Relaxed structures from a DFT study of Fe on Si's site at the Si core of the basal 30° Shockley partial in SiC (P63mc)

They can include metastable forms and reference structures, such as a clean host or a free molecule. Learned potentials proposed many of the starting structures, and made any amorphous part.

The defect in the dipole's cell (C448FeSi447, charge -1, net moment 3 μB), relaxed in r2SCAN:
896
Lattice="19.1785 -20.1684 -0.681 18.2296 20.1684 0.7312 0 0 12.3107" pbc="T T T"
C 20.713 -0.309 0.02
Si 11.868 0.265 0.048
Si 17.147 0.311 0.037
Si 20.823 -2.196 0.142
C 15.395 -0.33 0.09
C 17.271 -17.956 0.182
Si 20.833 -17.333 0.188
C 20.887 -15.442 0.243
C 20.897 -5.353 0.245
Si 19.107 -4.727 0.232
C 19.053 -2.832 0.163
C 24.444 -2.793 0.197
Si 15.492 -2.218 0.196
Si 26.231 -2.131 0.23
C 15.553 -15.433 0.278
Si 19.112 -14.809 0.253
C 19.141 -12.913 0.286
C 24.501 -12.928 0.311
Si 15.584 -12.288 0.321
Si 20.924 -12.29 0.288
C 15.593 -10.402 0.323
C 20.932 -10.399 0.301
Si 17.369 -9.771 0.3
Si 22.713 -9.763 0.322
C 17.362 -7.878 0.285
C 22.705 -7.863 0.317
Si 15.582 -7.26 0.299
Si 20.919 -7.242 0.285
C 15.562 -5.374 0.273
Si 13.782 -4.755 0.312
Si 24.477 -4.691 0.284
C 13.742 -2.862 0.277
Si 10.249 -2.318 0.337
C 13.806 -12.901 0.36
C 10.257 -10.389 0.426
C 26.287 -10.406 0.382
Si 12.036 -9.774 0.374
Si 28.07 -9.769 0.448
C 12.033 -7.891 0.356
Si 10.252 -7.286 0.417
Si 26.284 -7.212 0.391
C 10.249 -5.413 0.421
C 26.28 -5.305 0.36
C 28.066 -7.86 0.473
Si 8.478 -4.785 0.494
Si 29.893 -4.707 0.532
C 8.486 -2.906 0.534
C 31.673 -5.356 0.589
C 29.942 -2.824 0.58
Si 4.997 -2.221 0.647
Si 8.666 0.248 0.59
C 3.219 -2.844 0.661
Si 31.75 -2.187 0.674
C 5.073 -0.327 0.745
C 31.91 -0.295 0.798
Si 3.324 0.312 0.772
Si 35.42 0.321 0.826
Si 30.165 0.346 0.879
C 3.425 2.202 0.868
Si 7.049 2.787 0.935
C 8.847 2.114 0.988
C 30.219 2.25 1.011
Si 33.738 2.845 0.95
C 7.09 4.684 0.993
Si 5.302 5.338 0.961
Si 7.111 7.86 1.038
Si 10.698 5.296 1.121
Si 32.015 5.375 1.063
C 10.69 7.21 1.122
Si 28.474 2.949 1.163
C 28.497 4.83 1.153
C 26.709 7.3 1.234
Si 12.472 7.852 1.205
Si 28.488 7.903 1.171
C 12.464 9.752 1.214
Si 24.926 10.399 1.228
C 24.928 12.282 1.222
Si 12.472 12.921 1.244
C 24.988 2.259 1.332
C 12.497 4.683 1.259
C 23.177 4.757 1.329
Si 16.078 5.349 1.329
Si 21.405 5.373 1.347
Si 26.715 5.415 1.25
C 16.052 7.246 1.284
C 21.381 7.267 1.311
Si 17.828 7.876 1.305
Si 23.153 7.898 1.286
C 17.817 9.766 1.292
C 23.148 9.779 1.265
Si 14.248 10.389 1.26
Si 19.596 10.399 1.292
C 14.253 12.288 1.278
C 19.602 12.293 1.298
Si 17.826 12.916 1.305
Si 23.158 12.909 1.268
C 17.851 14.805 1.334
C 23.173 14.792 1.298
Si 16.078 15.439 1.332
Si 21.408 15.431 1.333
C 14.341 2.189 1.425
C 19.705 2.216 1.435
Si 12.525 2.786 1.355
Si 17.92 2.837 1.432
Si 23.226 2.864 1.384
C 17.865 4.726 1.362
C 16.13 17.334 1.391
Si 17.919 17.964 1.41
C 23.352 -0.292 1.54
Si 19.811 0.32 1.543
Si 25.114 0.357 1.52
C 18.004 19.859 1.487
C 18.06 -0.321 1.58
Si 14.453 0.298 1.603
C 19.931 -17.959 1.713
Si 18.165 -17.329 1.73
C 16.394 -2.845 1.734
C 21.731 -2.821 1.701
Si 18.152 -2.209 1.69
Si 23.509 -2.175 1.705
C 12.663 -0.352 1.696
C 18.215 -15.439 1.786
Si 16.444 -14.805 1.817
Si 21.791 -14.815 1.792
C 21.818 -12.916 1.825
Si 18.251 -12.29 1.83
Si 23.605 -12.294 1.848
C 18.26 -10.401 1.838
Si 20.038 -9.767 1.837
C 14.694 -7.879 1.846
C 20.03 -7.872 1.825
Si 18.248 -7.252 1.817
C 18.225 -5.364 1.782
C 23.58 -5.34 1.82
Si 16.442 -4.738 1.794
Si 21.784 -4.715 1.779
C 27.2 -2.737 1.833
Si 12.829 -2.234 1.808
C 16.471 -12.911 1.85
Si 12.922 -12.275 1.911
C 12.928 -10.395 1.904
C 23.609 -10.398 1.867
Si 14.702 -9.771 1.865
Si 25.393 -9.76 1.912
C 25.387 -7.852 1.919
Si 12.913 -7.266 1.883
Si 23.597 -7.23 1.86
C 12.894 -5.378 1.867
Si 11.113 -4.758 1.943
Si 27.184 -4.655 1.91
Si 9.364 -9.775 1.974
C 9.361 -7.897 1.961
Si 7.588 -7.276 2.021
Si 28.963 -7.225 2.03
C 7.597 -5.4 2.044
C 28.973 -5.324 2.045
C 11.067 -2.831 1.95
Si 5.837 -4.75 2.103
Si 7.664 -2.259 2.115
Si 29.052 -2.173 2.116
Si 32.576 -4.721 2.152
C 5.875 -2.856 2.16
C 32.627 -2.825 2.215
Si 2.345 -2.208 2.211
C 7.826 -0.367 2.193
Si 34.425 -2.199 2.256
C 29.368 -0.371 2.349
C 2.419 -0.313 2.288
Si 0.665 0.319 2.309
Si 6.024 0.287 2.274
C 34.521 -0.305 2.354
Si 32.757 0.329 2.38
C 6.125 2.174 2.441
Si 4.343 2.82 2.425
Fe 27.703 0.52 2.474
C 32.848 2.221 2.484
C 4.394 4.713 2.483
Si 9.781 2.727 2.619
Si 31.091 2.864 2.551
C 9.791 4.645 2.624
C 31.127 4.755 2.608
Si 8 5.309 2.557
C 8.007 7.22 2.582
C 27.59 2.467 2.689
Si 29.365 5.416 2.689
C 29.377 7.299 2.702
Si 9.792 7.849 2.651
C 9.786 9.753 2.677
Si 11.568 10.392 2.743
Si 25.851 2.928 2.834
C 25.809 4.813 2.807
Si 13.396 5.329 2.8
C 13.375 7.23 2.759
C 24.036 7.292 2.824
Si 15.154 7.866 2.81
Si 20.493 7.885 2.848
Si 25.816 7.902 2.779
C 15.143 9.758 2.805
C 20.485 9.772 2.83
C 25.814 9.78 2.759
Si 16.925 10.395 2.828
Si 22.261 10.403 2.81
C 11.568 12.297 2.768
C 16.931 12.291 2.839
C 22.266 12.292 2.81
Si 15.151 12.916 2.827
Si 20.494 12.915 2.837
C 11.607 2.135 2.897
C 22.351 2.23 2.942
C 15.191 4.713 2.869
C 20.525 4.737 2.899
Si 18.746 5.361 2.893
Si 24.049 5.405 2.851
C 18.719 7.256 2.851
C 15.176 14.808 2.856
C 20.515 14.802 2.867
Si 18.747 15.436 2.883
C 18.794 17.33 2.939
C 17.038 2.206 2.981
Si 15.241 2.824 2.953
Si 20.578 2.847 2.961
C 15.404 -0.334 3.135
C 20.697 -0.312 3.102
C 25.953 -0.283 3.06
Si 17.152 0.31 3.094
Si 22.45 0.333 3.061
C 19.049 -2.834 3.243
Si 20.816 -2.199 3.22
C 17.27 -17.956 3.259
Si 20.835 -17.333 3.264
C 20.888 -15.442 3.321
Si 19.112 -14.809 3.33
C 15.563 -5.375 3.347
C 20.895 -5.355 3.324
Si 19.105 -4.728 3.31
C 13.743 -2.866 3.333
C 24.433 -2.81 3.275
Si 15.493 -2.222 3.26
Si 26.22 -2.098 3.295
Si 11.793 0.255 3.296
C 15.553 -15.432 3.355
C 13.807 -12.9 3.438
C 19.141 -12.913 3.364
C 24.499 -12.925 3.389
Si 15.584 -12.288 3.397
Si 20.924 -12.29 3.365
C 15.593 -10.402 3.397
C 20.931 -10.399 3.378
Si 17.369 -9.771 3.377
Si 22.713 -9.764 3.4
C 12.033 -7.891 3.433
C 17.362 -7.878 3.361
C 22.705 -7.864 3.396
Si 15.583 -7.26 3.376
Si 20.919 -7.244 3.363
C 26.277 -5.308 3.439
Si 13.783 -4.758 3.384
Si 24.472 -4.694 3.361
C 10.256 -10.387 3.504
C 26.287 -10.406 3.46
Si 12.036 -9.774 3.45
Si 28.07 -9.769 3.526
Si 10.252 -7.287 3.485
Si 26.283 -7.212 3.469
C 10.247 -5.415 3.491
C 28.065 -7.86 3.551
Si 8.476 -4.791 3.583
Si 29.888 -4.703 3.621
C 8.474 -2.917 3.644
Si 10.229 -2.316 3.597
C 31.67 -5.353 3.668
C 3.219 -2.844 3.732
C 29.928 -2.816 3.685
Si 4.998 -2.221 3.716
Si 31.732 -2.183 3.758
C 5.082 -0.327 3.788
Si 3.328 0.312 3.829
Si 8.594 0.262 3.839
C 31.844 -0.288 3.91
Si 35.419 0.322 3.903
Si 30.062 0.362 3.946
C 3.427 2.202 3.943
Si 7.035 2.803 4.02
Si 33.736 2.846 4.026
Si 5.299 5.343 4.039
C 8.812 2.138 4.084
C 30.196 2.25 4.089
C 7.082 4.694 4.072
Si 32.015 5.375 4.14
Si 7.11 7.86 4.116
C 10.218 -0.506 4.159
Si 28.454 2.934 4.202
Si 10.7 5.296 4.195
C 10.69 7.21 4.199
Si 28.487 7.906 4.25
C 12.503 4.688 4.33
C 28.487 4.82 4.251
Si 26.71 5.418 4.32
C 26.708 7.301 4.313
Si 12.473 7.852 4.282
C 12.464 9.752 4.292
C 23.148 9.78 4.345
Si 14.248 10.39 4.337
Si 24.926 10.4 4.305
C 24.928 12.283 4.299
Si 12.47 12.923 4.321
Si 23.158 12.909 4.344
C 24.984 2.261 4.403
Si 12.538 2.796 4.427
C 17.863 4.725 4.44
C 23.176 4.758 4.406
Si 16.077 5.348 4.408
Si 21.403 5.374 4.425
C 16.051 7.245 4.362
C 21.381 7.268 4.39
Si 17.827 7.876 4.383
Si 23.152 7.899 4.364
C 17.817 9.765 4.369
Si 19.596 10.399 4.37
C 14.252 12.29 4.356
C 19.602 12.293 4.376
Si 17.826 12.916 4.383
C 17.851 14.805 4.412
C 23.173 14.793 4.371
Si 16.078 15.439 4.409
Si 21.408 15.432 4.409
Si 25.083 0.356 4.52
C 14.358 2.191 4.498
C 19.702 2.215 4.516
Si 17.917 2.835 4.511
Si 23.223 2.866 4.458
C 16.131 17.334 4.467
Si 17.919 17.964 4.487
C 23.33 -0.293 4.621
Si 19.799 0.319 4.625
C 18.002 19.859 4.566
C 18.041 -0.32 4.662
Si 14.539 0.297 4.666
C 19.934 -17.96 4.79
Si 18.166 -17.329 4.807
C 16.382 -2.842 4.814
C 21.726 -2.824 4.779
Si 18.144 -2.209 4.769
Si 23.499 -2.176 4.77
C 12.848 -0.366 4.753
C 18.216 -15.439 4.864
Si 16.445 -14.805 4.894
Si 21.788 -14.811 4.87
C 16.471 -12.911 4.928
C 21.817 -12.914 4.903
Si 18.251 -12.289 4.908
Si 23.605 -12.294 4.926
C 18.259 -10.401 4.915
C 23.609 -10.398 4.946
Si 14.707 -9.776 4.942
Si 20.038 -9.768 4.915
C 14.706 -7.892 4.924
C 20.029 -7.872 4.903
Si 18.246 -7.252 4.895
Si 23.596 -7.232 4.939
C 12.928 -5.418 4.945
C 18.222 -5.364 4.861
C 23.578 -5.342 4.9
Si 16.437 -4.737 4.872
Si 21.782 -4.717 4.856
C 27.189 -2.737 4.906
Si 12.874 -2.261 4.882
Si 12.924 -12.272 4.988
C 12.929 -10.393 4.982
Si 25.393 -9.761 4.99
C 9.364 -7.889 5.04
C 25.386 -7.852 4.998
Si 12.93 -7.286 4.96
Si 11.154 -4.837 5.018
Si 27.182 -4.656 4.983
C 11.167 -3.008 5.02
Si 9.365 -9.771 5.052
Si 7.587 -7.278 5.101
Si 28.962 -7.226 5.108
C 7.589 -5.404 5.124
C 28.968 -5.327 5.126
Si 5.828 -4.756 5.181
Si 32.578 -4.721 5.227
C 5.843 -2.869 5.24
Si 7.601 -2.251 5.197
Si 29.011 -2.148 5.206
C 32.632 -2.826 5.288
Si 2.353 -2.208 5.288
Si 34.427 -2.199 5.331
C 7.614 -0.358 5.293
C 2.438 -0.313 5.364
C 34.522 -0.305 5.425
Si 0.673 0.318 5.385
Si 5.928 0.303 5.365
Si 32.761 0.333 5.448
C 29.149 -0.261 5.485
C 6.101 2.188 5.521
Si 4.332 2.832 5.505
C 32.845 2.223 5.559
Si 31.087 2.864 5.621
C 4.388 4.72 5.561
Si 8.002 5.31 5.634
Si 9.8 2.74 5.686
C 9.797 4.652 5.701
C 31.126 4.755 5.684
C 8.008 7.221 5.66
Si 9.793 7.848 5.729
C 27.586 2.375 5.772
Si 29.37 5.426 5.761
C 13.374 7.228 5.838
C 29.379 7.304 5.779
C 9.786 9.753 5.755
C 25.815 9.782 5.837
Si 11.568 10.392 5.821
C 11.568 12.298 5.846
C 10.244 -0.515 5.899
Si 25.832 2.925 5.901
C 25.82 4.8 5.882
Si 13.394 5.325 5.881
Si 24.051 5.4 5.927
C 18.72 7.256 5.929
C 24.041 7.287 5.901
Si 15.153 7.865 5.888
Si 20.494 7.885 5.926
Si 25.818 7.905 5.855
C 15.143 9.758 5.883
C 20.485 9.772 5.908
Si 16.924 10.394 5.905
Si 22.262 10.404 5.888
C 16.93 12.291 5.917
C 22.267 12.294 5.888
Si 15.151 12.916 5.904
Si 20.495 12.916 5.915
C 15.177 14.807 5.933
C 20.517 14.803 5.944
C 11.638 2.154 5.957
C 22.354 2.231 6.022
Si 15.237 2.822 6.034
Si 20.579 2.847 6.039
C 15.189 4.712 5.95
C 20.526 4.737 5.977
Si 18.747 5.36 5.971
Si 18.748 15.437 5.96
C 18.797 17.332 6.016
C 25.934 -0.286 6.076
Si 22.447 0.334 6.136
Si 27.577 0.555 6.125
C 17.035 2.206 6.064
C 15.396 -0.33 6.247
C 20.697 -0.312 6.183
Si 11.869 0.265 6.203
Si 17.148 0.311 6.194
C 17.269 -17.956 6.335
Si 20.834 -17.332 6.343
C 19.049 -2.834 6.32
C 24.426 -2.803 6.35
Si 20.816 -2.199 6.297
C 15.553 -15.433 6.432
C 20.887 -15.442 6.398
Si 19.112 -14.808 6.408
C 19.141 -12.913 6.441
Si 20.924 -12.289 6.443
C 17.362 -7.878 6.44
Si 20.918 -7.244 6.441
C 15.562 -5.375 6.429
C 20.895 -5.355 6.402
Si 19.105 -4.728 6.388
Si 24.47 -4.697 6.437
C 13.742 -2.862 6.432
Si 15.492 -2.219 6.352
Si 26.204 -2.135 6.36
C 13.807 -12.901 6.516
C 24.501 -12.928 6.467
Si 15.584 -12.288 6.476
C 15.593 -10.402 6.478
C 20.931 -10.399 6.457
C 26.287 -10.406 6.538
Si 12.036 -9.774 6.529
Si 17.369 -9.771 6.456
Si 22.713 -9.763 6.478
C 12.033 -7.891 6.511
C 22.704 -7.864 6.475
Si 15.583 -7.26 6.454
Si 26.283 -7.211 6.547
C 26.277 -5.303 6.517
Si 13.782 -4.755 6.467
Si 10.25 -2.318 6.492
C 10.256 -10.388 6.582
Si 28.07 -9.769 6.604
C 28.065 -7.859 6.63
Si 10.252 -7.285 6.572
C 10.249 -5.412 6.576
Si 8.478 -4.785 6.65
C 31.67 -5.351 6.744
Si 29.89 -4.697 6.69
C 8.486 -2.906 6.689
C 29.936 -2.801 6.746
Si 8.666 0.248 6.745
C 3.219 -2.844 6.816
Si 4.997 -2.221 6.802
Si 31.748 -2.19 6.83
C 5.073 -0.327 6.9
Si 3.324 0.312 6.926
C 31.877 -0.295 6.972
Si 30.136 0.346 7.035
Si 35.417 0.322 6.978
C 3.425 2.203 7.023
C 8.847 2.114 7.143
Si 7.05 2.787 7.09
Si 33.735 2.846 7.102
C 7.09 4.684 7.148
Si 5.302 5.338 7.116
C 30.202 2.245 7.166
Si 32.015 5.375 7.217
Si 7.111 7.86 7.194
Si 28.477 2.97 7.287
C 28.491 4.829 7.317
Si 10.698 5.296 7.276
C 10.69 7.21 7.278
Si 28.488 7.905 7.328
C 12.497 4.683 7.414
Si 26.71 5.419 7.398
C 16.052 7.246 7.439
C 26.708 7.299 7.389
Si 12.472 7.853 7.36
Si 23.155 7.896 7.442
C 12.464 9.752 7.369
C 17.817 9.766 7.447
C 23.148 9.778 7.422
Si 14.248 10.39 7.415
Si 19.596 10.399 7.448
Si 24.926 10.399 7.384
C 14.252 12.29 7.433
C 24.927 12.282 7.378
Si 12.47 12.924 7.398
Si 23.158 12.909 7.424
C 24.998 2.254 7.484
Si 12.525 2.786 7.511
Si 23.225 2.864 7.538
C 17.865 4.726 7.518
C 23.182 4.754 7.484
Si 16.078 5.349 7.485
Si 21.406 5.372 7.503
C 21.383 7.265 7.467
Si 17.828 7.876 7.461
C 19.602 12.293 7.453
Si 17.826 12.916 7.46
C 17.851 14.805 7.489
C 23.173 14.792 7.454
Si 16.078 15.44 7.486
Si 21.408 15.431 7.489
C 16.13 17.335 7.544
Si 25.076 0.353 7.618
C 14.34 2.19 7.581
C 19.705 2.216 7.594
Si 17.92 2.837 7.589
Si 17.919 17.965 7.564
C 18.001 19.86 7.64
C 18.059 -0.321 7.741
C 23.343 -0.297 7.703
Si 19.809 0.321 7.706
Si 18.151 -2.209 7.848
Si 14.453 0.298 7.759
C 19.931 -17.959 7.867
Si 18.165 -17.328 7.883
C 18.216 -15.438 7.941
Si 21.791 -14.815 7.947
C 18.225 -5.364 7.939
Si 16.442 -4.738 7.95
Si 21.782 -4.717 7.935
C 16.393 -2.846 7.891
C 21.729 -2.823 7.858
Si 23.503 -2.181 7.855
C 12.663 -0.352 7.851
Si 16.446 -14.804 7.971
C 16.472 -12.911 8.005
C 21.818 -12.916 7.98
Si 18.251 -12.289 7.986
Si 23.606 -12.294 8.003
C 18.26 -10.401 7.993
C 23.609 -10.398 8.023
Si 14.702 -9.771 8.02
Si 20.038 -9.767 7.993
C 14.694 -7.879 8.002
C 20.03 -7.872 7.981
Si 12.913 -7.266 8.038
Si 18.248 -7.252 7.973
Si 23.597 -7.23 8.018
C 12.894 -5.378 8.023
C 23.58 -5.336 7.98
C 27.205 -2.722 7.979
Si 12.829 -2.234 7.964
Si 12.923 -12.275 8.066
C 12.927 -10.396 8.06
Si 9.364 -9.774 8.13
Si 25.393 -9.76 8.068
C 9.361 -7.897 8.117
C 25.386 -7.85 8.076
Si 11.113 -4.758 8.099
Si 27.189 -4.653 8.06
C 11.067 -2.831 8.106
Si 7.588 -7.276 8.177
Si 28.963 -7.224 8.185
C 7.597 -5.4 8.199
C 28.974 -5.32 8.2
Si 5.837 -4.75 8.258
Si 32.578 -4.721 8.306
C 5.875 -2.856 8.316
Si 7.664 -2.259 8.271
Si 29.052 -2.158 8.287
C 7.826 -0.367 8.349
C 32.631 -2.825 8.369
Si 2.346 -2.208 8.365
Si 34.429 -2.2 8.41
C 2.42 -0.313 8.442
Si 6.024 0.287 8.429
C 34.523 -0.305 8.506
Si 0.667 0.319 8.461
Si 32.762 0.331 8.536
Si 27.641 0.55 8.498
C 29.282 -0.293 8.585
C 6.125 2.174 8.597
C 32.847 2.221 8.636
Si 4.343 2.82 8.58
C 4.394 4.713 8.639
Si 31.092 2.862 8.707
Si 8 5.309 8.712
C 8.008 7.22 8.738
Si 9.781 2.727 8.774
C 9.791 4.645 8.779
C 31.127 4.753 8.762
Si 29.369 5.416 8.848
Si 9.792 7.849 8.806
C 9.787 9.753 8.833
C 27.625 2.37 8.858
C 13.375 7.23 8.915
C 29.377 7.296 8.858
Si 25.819 7.901 8.935
C 25.815 9.778 8.915
Si 11.568 10.392 8.898
C 11.568 12.299 8.923
Si 25.857 2.917 8.99
C 15.191 4.713 9.025
C 25.829 4.792 8.959
Si 13.396 5.329 8.955
Si 18.747 5.36 9.049
Si 24.057 5.395 9.006
C 18.721 7.255 9.007
C 24.043 7.283 8.979
Si 15.154 7.866 8.966
Si 20.495 7.884 9.004
C 15.143 9.759 8.96
C 20.485 9.771 8.985
Si 16.925 10.395 8.983
Si 22.262 10.402 8.965
C 16.931 12.291 8.995
C 22.266 12.291 8.966
Si 15.151 12.916 8.982
Si 20.494 12.915 8.993
C 15.177 14.808 9.011
C 20.515 14.802 9.022
Si 18.747 15.436 9.038
C 11.607 2.135 9.052
C 17.037 2.206 9.137
C 22.36 2.23 9.1
Si 15.24 2.824 9.109
Si 20.581 2.846 9.118
C 20.528 4.736 9.055
C 18.794 17.33 9.093
C 26.068 -0.244 9.175
Si 22.463 0.336 9.227
C 15.403 -0.334 9.291
C 20.709 -0.31 9.265
Si 17.151 0.311 9.252
C 17.272 -17.955 9.412
Si 20.835 -17.333 9.419
C 19.052 -2.832 9.4
C 24.451 -2.787 9.426
Si 15.492 -2.222 9.417
Si 20.82 -2.197 9.378
Si 26.242 -2.116 9.448
C 15.555 -15.431 9.508
C 20.888 -15.442 9.476
Si 19.112 -14.809 9.486
C 19.141 -12.913 9.519
C 24.499 -12.925 9.544
Si 20.925 -12.289 9.521
C 20.932 -10.398 9.534
Si 17.369 -9.771 9.533
C 17.362 -7.878 9.516
Si 15.583 -7.26 9.531
Si 20.918 -7.243 9.519
C 15.563 -5.375 9.503
C 20.896 -5.353 9.481
Si 13.783 -4.758 9.54
Si 19.106 -4.727 9.467
Si 24.48 -4.687 9.515
C 13.743 -2.866 9.489
Si 11.792 0.255 9.452
C 13.808 -12.901 9.592
Si 15.585 -12.287 9.552
C 15.593 -10.402 9.553
C 26.287 -10.406 9.616
Si 12.036 -9.774 9.606
Si 22.713 -9.763 9.556
C 12.033 -7.891 9.588
C 22.705 -7.863 9.552
Si 10.252 -7.287 9.64
Si 26.284 -7.21 9.624
C 10.247 -5.415 9.647
C 26.282 -5.301 9.592
C 10.256 -10.387 9.659
Si 28.07 -9.769 9.681
C 28.066 -7.859 9.705
Si 8.476 -4.791 9.739
C 31.671 -5.352 9.822
Si 29.891 -4.7 9.774
C 8.474 -2.917 9.8
C 29.937 -2.805 9.835
Si 10.229 -2.316 9.753
C 3.219 -2.844 9.888
Si 4.998 -2.221 9.871
Si 31.749 -2.186 9.916
C 5.082 -0.326 9.944
Si 3.328 0.312 9.984
Si 8.593 0.262 9.995
C 31.871 -0.293 10.066
Si 35.427 0.322 10.055
Si 30.113 0.354 10.133
C 3.427 2.202 10.098
C 8.812 2.138 10.239
Si 7.035 2.802 10.175
Si 33.74 2.848 10.18
C 7.082 4.694 10.228
Si 5.299 5.343 10.194
C 10.218 -0.506 10.315
C 30.213 2.243 10.252
Si 32.018 5.376 10.295
Si 7.11 7.86 10.271
Si 28.48 2.921 10.386
C 28.489 4.801 10.4
Si 10.7 5.296 10.351
C 10.69 7.21 10.354
Si 12.473 7.852 10.437
Si 28.488 7.906 10.405
C 12.464 9.752 10.447
C 12.503 4.688 10.485
Si 26.715 5.41 10.481
C 16.051 7.245 10.517
C 21.384 7.265 10.545
C 26.71 7.294 10.467
Si 17.828 7.875 10.538
Si 23.156 7.895 10.52
C 17.817 9.765 10.525
C 23.149 9.777 10.499
Si 14.248 10.39 10.492
Si 19.596 10.399 10.525
Si 24.926 10.399 10.46
C 14.252 12.29 10.511
C 19.602 12.293 10.531
C 24.928 12.283 10.454
Si 12.47 12.923 10.476
Si 17.826 12.915 10.538
Si 23.158 12.909 10.499
C 23.173 14.793 10.527
C 25.008 2.265 10.561
Si 12.538 2.796 10.582
Si 23.232 2.864 10.616
C 17.864 4.725 10.595
C 23.184 4.754 10.562
Si 16.077 5.348 10.563
Si 21.408 5.372 10.581
C 17.852 14.805 10.568
Si 16.079 15.439 10.565
Si 21.409 15.432 10.564
C 16.133 17.333 10.622
Si 17.921 17.964 10.642
Si 25.154 0.379 10.7
C 14.357 2.191 10.653
C 19.703 2.216 10.671
Si 17.917 2.835 10.666
C 18.007 19.859 10.719
C 18.043 -0.319 10.818
C 23.394 -0.286 10.773
Si 14.537 0.297 10.821
Si 19.803 0.32 10.782
C 19.934 -17.96 10.945
C 21.74 -2.817 10.934
Si 18.146 -2.208 10.925
Si 23.519 -2.171 10.933
C 12.847 -0.366 10.908
Si 18.166 -17.33 10.962
C 18.216 -15.439 11.019
Si 16.445 -14.805 11.05
Si 21.788 -14.811 11.026
C 18.222 -5.363 11.016
Si 16.437 -4.737 11.028
Si 21.787 -4.713 11.012
C 16.383 -2.842 10.969
Si 12.874 -2.261 11.038
C 16.471 -12.911 11.083
C 21.817 -12.914 11.058
Si 12.924 -12.274 11.142
Si 18.251 -12.289 11.064
Si 23.605 -12.294 11.082
C 12.929 -10.394 11.137
C 18.259 -10.401 11.071
C 23.609 -10.398 11.101
Si 14.707 -9.776 11.098
Si 20.038 -9.767 11.07
Si 25.393 -9.76 11.145
C 14.705 -7.892 11.079
C 20.029 -7.871 11.059
Si 12.93 -7.286 11.116
Si 18.246 -7.251 11.05
Si 23.598 -7.228 11.094
C 12.927 -5.418 11.1
C 23.584 -5.333 11.054
Si 27.188 -4.656 11.141
C 27.2 -2.729 11.063
Si 9.365 -9.771 11.208
C 9.364 -7.889 11.195
C 25.387 -7.85 11.152
Si 11.154 -4.838 11.173
C 11.167 -3.008 11.175
Si 7.587 -7.278 11.256
Si 28.963 -7.228 11.262
C 7.589 -5.404 11.279
C 28.971 -5.329 11.276
Si 5.827 -4.756 11.337
Si 32.581 -4.723 11.384
C 5.842 -2.869 11.395
C 32.639 -2.83 11.445
Si 7.601 -2.251 11.352
Si 2.353 -2.208 11.443
Si 29.03 -2.148 11.367
C 7.614 -0.358 11.449
Si 34.433 -2.2 11.486
C 2.438 -0.313 11.519
Si 0.674 0.318 11.54
Si 5.928 0.303 11.52
C 29.191 -0.265 11.633
C 34.541 -0.306 11.577
Si 32.788 0.333 11.602
C 6.1 2.188 11.677
C 32.856 2.224 11.712
Si 4.332 2.832 11.66
C 4.388 4.72 11.717
Si 9.8 2.74 11.841
Si 31.101 2.867 11.788
C 31.131 4.757 11.837
Si 8.002 5.31 11.789
C 8.008 7.221 11.816
C 27.604 2.361 11.938
C 9.797 4.652 11.856
Si 29.372 5.421 11.919
C 29.38 7.301 11.929
Si 9.793 7.848 11.884
C 9.787 9.753 11.91
C 25.826 4.795 12.041
Si 13.394 5.325 12.036
C 13.374 7.228 11.993
Si 15.154 7.865 12.043
Si 25.82 7.902 12.013
C 15.143 9.758 12.038
C 25.816 9.78 11.991
Si 11.569 10.392 11.976
Si 22.262 10.403 12.042
C 11.569 12.297 12.001
C 22.267 12.293 12.043
C 10.244 -0.515 12.055
C 11.637 2.154 12.112
Si 25.846 2.92 12.08
C 15.189 4.712 12.105
C 20.527 4.736 12.131
Si 18.747 5.36 12.126
Si 24.056 5.397 12.087
C 18.72 7.256 12.084
C 24.043 7.285 12.058
Si 20.494 7.884 12.081
C 20.485 9.772 12.062
Si 16.925 10.394 12.061
C 16.931 12.29 12.072
Si 15.152 12.915 12.059
Si 20.495 12.916 12.07
C 15.178 14.806 12.088
C 20.517 14.803 12.099
Si 18.748 15.437 12.116
C 17.035 2.206 12.218
C 22.359 2.231 12.173
Si 15.237 2.823 12.189
Si 20.582 2.846 12.193
C 18.797 17.332 12.172
C 26.018 -0.262 12.282
Si 22.472 0.336 12.293
Si 27.677 0.559 12.359
